DFT results

[one-shot HSE06 on r2SCAN+rVV10 orbitals and geometries] freestanding (010) film of orthorhombic TiO2 (brookite, space group Pbca) with a thickness of 4 cation layers, indexing cell: 9.2 × 5.4 × 5.1 Å, adsorbates: none (remark: not checked against measurements; one-shot gaps come out too wide in this compound; the k-mesh can miss a band edge): mean electron affinity χ of the two faces, referenced to the bulk conduction band minimum = 3.82 eV
[r2SCAN+rVV10] substrate-free HfO2 film 6 cation layers thick, cut parallel to the (010) plane of the monoclinic P21/c crystal, clean surface, 1×2 supercell (remark: not checked against measurements; the k-mesh can miss a band edge): mean electron affinity χ of the two faces, referenced to the bulk conduction band minimum = 3.72 eV